DFT results

| Formula | Space group | Method | Result |
|---|---|---|---|
| CdSb2Se4 | C2/m | r2SCAN+SOC | VB spin splitting 0.00 meV; spin-splitting coefficient α_VB 0.00 eV Å; SOC-induced conduction-band spin splitting 0.00 meV; conduction-band spin-splitting coefficient α 0.00 eV Å |
| Ag7Au3Zn | P3m1 | r2SCAN | V_zz(Zn) -0.62 ×10²¹ V/m²; EFG asymmetry parameter η at the Zn site 0.00; magnitude of C_Q(Zn) 1.83 MHz; highest zero-field quadrupole resonance frequency of the Zn nuclei 0.549 MHz |
| WPd3Pt12 intermetallic | No. 123 | r2SCAN | Pt–Pt nearest-neighbor distance 2.73 Å; minimum W–Pt interatomic distance 2.73 Å; minimum Pd–Pt interatomic distance 2.77 Å |
| V2Ni13 intermetallic | No. 2 | r2SCAN | net spin moment 0.31 μB per atom |
| cesium barium bromide (CsBa2Br5) | No. 14 | r2SCAN+rVV10 shifted to the HSE06 gap | threshold energy for direct absorption of 1 per micrometer 5.76 eV; computed onset energy in excess of the band gap E_g 0.13 eV; threshold energy for direct absorption of 10 per micrometer 6.34 eV; optical absorption coefficient for vertical transitions at a wavelength of 589 nm 0.00 per μm; ideal solar cell efficiency η (thickness L = 0.5 μm, direct absorption) 0.0 % |
| YFeF6 | R-3 | r2SCAN+U | computed band gap 4.26 eV |
| rubidium iron selenide (Rb3Fe2Se4) | No. 62 | r2SCAN+rVV10 | V_zz(Fe) 7.56 ×10²¹ V/m²; EFG asymmetry parameter η at the Fe site 0.52 |
| MnRu6Si5 | Cmmm | r2SCAN | bulk resistivity times mean free path along the axis where the product is largest 41.1 ×10⁻¹⁶ Ω m² |
| MgFe2Mo2O8Cl2 | C2/m | r2SCAN+U | computed minimum direct band gap 2.29 eV |
| CuSiF6 | No. 2 | r2SCAN | electron effective mass 18.00 m_e |
| CdZnGe2P4 | I-4 | r2SCAN+SOC | E_g (r2SCAN+SOC) 1.35 eV |
| Cu2HgSnSe2S2 | Fmm2 | HSE06 | computed minimum direct band gap 0.54 eV; computed E_g (with SOC) 0.50 eV; computed lowest direct energy gap with spin–orbit effects 0.50 eV |
| BaZnGaAl2 intermetallic | No. 107 | r2SCAN | magnitude of C_Q(Zn) 1.04 MHz; highest zero-field quadrupole resonance frequency of the Zn nuclei 0.311 MHz; V_zz(Ga) -0.69 ×10²¹ V/m²; EFG asymmetry parameter η at the Ga site 0.00; magnitude of C_Q(Ga) 2.86 MHz; highest zero-field quadrupole resonance frequency of the Ga nuclei 1.43 MHz |
| platinum arsenide (Pt2As) | No. 12 | r2SCAN | bulk resistivity times mean free path along the axis where the product is largest 26.5 ×10⁻¹⁶ Ω m² |
| La6BiSe3S2 | No. 12 | r2SCAN+rVV10 | average interband contribution to Im(ε) in the 800–2500 nm range 12 |
| NaGeVSe3 | P21/m | r2SCAN+rVV10 shifted to the HSE06 gap | computed onset energy in excess of the band gap E_g 0.19 eV; threshold energy for direct absorption of 10 per micrometer 1.38 eV; optical absorption coefficient for vertical transitions at a wavelength of 589 nm 20 per μm; ideal solar cell efficiency η (thickness L = 0.5 μm, direct absorption) 0.2 % |
| lithium vanadium osmium germanide (LiVOsGe) | No. 216 | r2SCAN shifted to the HSE06 gap | RI (long-wavelength limit) 5.03; ε_∞ 25.3; RI at 589 nm 5.30; threshold energy for direct absorption of 1 per micrometer 1.51 eV; computed onset energy in excess of the band gap E_g 0.67 eV; threshold energy for direct absorption of 10 per micrometer 1.53 eV |
| spinel Lu2CdSe4 | - | r2SCAN+rVV10 | minimum Cd–Se interatomic distance 2.64 Å; minimum Lu–Se interatomic distance 2.79 Å |
| HfTaMn4 | P-6m2 | r2SCAN | absolute local spin moment on Hf including SOC 0.16 Bohr magnetons |
| calcium indium phosphide (CaInP) | No. 129 | r2SCAN+rVV10 | mean net atomic charge of Ca from Bader analysis 1.45 e; mean net atomic charge of In from Bader analysis 0.13 e; mean net atomic charge of P from Bader analysis -1.58 e |
| bismuth indium oxide (BiInO4) | No. 65 | r2SCAN | bismuth 6s occupation number per atom 1.0; occupied Bi 6s band center relative to the Fermi level -8.82 eV; bismuth 6p occupation number per atom 1.1; occupied Bi 6p band center relative to the Fermi level -3.96 eV; indium 5s occupation number per atom 0.5; occupied In 5s band center relative to the Fermi level -4.78 eV |
| Zr2ON2 | No. 1 | r2SCAN | C45 7.4 GPa; C46 -0.2 GPa; C56 0.3 GPa |
| TiV2Co intermetallic | No. 71 | r2SCAN | mean net atomic charge of Ti from Bader analysis 1.15 e; mean net atomic charge of V from Bader analysis 0.15 e; mean net atomic charge of Co from Bader analysis -1.45 e |
| lithium lanthanum phosphide (Li3LaP2) | No. 164 | r2SCAN | mean net atomic charge of Li from Bader analysis 0.86 e; mean net atomic charge of La from Bader analysis 1.69 e; mean net atomic charge of P from Bader analysis -2.13 e |
| Y2MgSn2 intermetallic | No. 71 | r2SCAN | mean net atomic charge of Y from Bader analysis 1.50 e; mean net atomic charge of Mg from Bader analysis 1.31 e; mean net atomic charge of Sn from Bader analysis -2.16 e |
| BaNiZn2Ga | P4/mmm | r2SCAN | mean net atomic charge of Ba from Bader analysis 1.09 e; mean net atomic charge of Ni from Bader analysis -0.66 e; mean net atomic charge of Zn from Bader analysis -0.12 e; mean net atomic charge of Ga from Bader analysis -0.18 e |
| MnZn6Ga2 intermetallic | No. 12 | r2SCAN | mean net atomic charge of Mn from Bader analysis 0.46 e; mean net atomic charge of Zn from Bader analysis -0.01 e; mean net atomic charge of Ga from Bader analysis -0.18 e |
| Mg8In5Sn intermetallic | No. 82 | r2SCAN | electronic density of states at the Fermi level N(E_F) 0.38 per eV per atom |
| TiPdPt2 intermetallic | No. 123 | r2SCAN | Ti 3d projected DOS at the Fermi level (states/eV per Ti atom) 0.55; Pd 4d projected DOS at the Fermi level (states/eV per Pd atom) 0.063; Pt 5d projected DOS at the Fermi level (states/eV per Pt atom) 0.072 |
| strontium gallium aluminum germanide (SrGa2AlGe) | No. 44 | r2SCAN | C_abs/V of a small sphere in water (400–700 nm) 11 μm²/μm³; C_abs/V of a small sphere in water (700–1350 nm) 3.6 μm²/μm³ |
| DyCuS2 | Pnma | r2SCAN | V_zz(Cu) -2.98 ×10²¹ V/m²; EFG asymmetry parameter η at the Cu site 0.02; magnitude of C_Q(Cu) 15.9 MHz; highest zero-field quadrupole resonance frequency of the Cu nuclei 7.93 MHz |
| C9H15N3O | No. 2 | r2SCAN+rVV10 | minimum H–N interatomic distance 1.03 Å; minimum C–H interatomic distance 1.08 Å; minimum C–O interatomic distance 1.25 Å; minimum C–N interatomic distance 1.31 Å |